4H-CSi, O–O defect pair (Oᵢ–Oᵢ), polytype 4H, total charge Q = 0, local symmetry Cs
functional: RPBE at r²SCAN's lattice
bond length O-C (the shortest at the defect): 1.399 Å
bond length O-C (the 2nd shortest at the defect): 1.426 Å

amorphous SiO₂ bearing 4.1 OH groups per square nanometer, O atom (in a molecule with no bond to the surface; bonded to C and Si; accepting an H bond from O; one of 2 alike) of intact adsorbed Si(nPr)(OMe)3, coverage 0.69 × 10¹⁴ cm⁻²
functional: r²SCAN+rVV10
remark: one small patch, and a learned potential made the glass; the surface is metastable, as it has a lower form
bond length O-C: 1.43 Å
bond length O-Si: 1.66 Å
hydrogen-bond length from H to its acceptor (accepted from O): 1.68 Å
height above the adsorbate-free surface's top heavy atom: 0.2 Å

amorphous Al₂O₃ bearing 7.2 OH groups per square nanometer, O atom (bonded to C, and to Al of the surface) of intact adsorbed HCOOH, coverage 0.90 × 10¹⁴ cm⁻²
functional: r²SCAN+rVV10
remark: one small patch, and a learned potential made the glass; the surface is metastable, as it has a lower form; at best metastable, as a reacted form is lower
bond length O-C: 1.24 Å
bond length O-Al (to the surface): 1.97 Å
height above the adsorbate-free surface's top heavy atom: -0.1 Å

hydroxylated monoclinic HfO2(-111), with 2.3 terminal OH and 2.3 bridging OH per nm², O atom (in C6H15O3Si; bonded to C and Si) of the adsorbed product of the step O-H* + Si(OEt)4 → O-Si(OEt)3* + EtOH, coverage 0.76 per nm²
functional: r²SCAN+rVV10
remark: the product may have lower forms
bond length O-C: 1.42 Å
bond length O-Si: 1.67 Å
height above the adsorbate-free surface's top heavy atom: 2.1 Å

beta-N₄Si₃ in P6₃/m, C–O defect pair (C_N–Oᵢ), defect charge 0, Cs point symmetry
functional: r2SCAN meta-GGA
bond length O-C (at the defect): 1.378 Å
net spin moment: 1 μB

pristine RuAl(110), O atom (bonded to C, and to Ru of the surface; one of 3 alike) of intact adsorbed tricarbonyl(2,3-dimethylbutadiene)ruthenium, coverage 1.00 × 10¹⁴ cm⁻²
functional: r²SCAN+rVV10
remark: at best metastable, as a reacted form is lower
bond length O-C: 1.24 Å
bond length O-Ru (to the surface): 2.22 Å
height above the adsorbate-free surface's top heavy atom: 2.2 Å

pristine NiAl(110), O atom (bonded to C, and to Al of the surface) of intact adsorbed EtCOOH, coverage 1.08 × 10¹⁴ cm⁻²
functional: r²SCAN+rVV10
bond length O-C: 1.24 Å
bond length O-Al (to the surface): 1.92 Å
height above the adsorbate-free surface's top heavy atom: 2.1 Å

bare Cu(111), O atom (bonded to C and Si, and to Cu of the surface) of intact adsorbed SiMe3(OMe), coverage 1.14 per nm²
functional: r²SCAN+rVV10
bond length O-C: 1.43 Å
bond length O-Si: 1.69 Å
bond length O-Cu (to the surface): 2.38 Å
height above the adsorbate-free surface's top heavy atom: 2.5 Å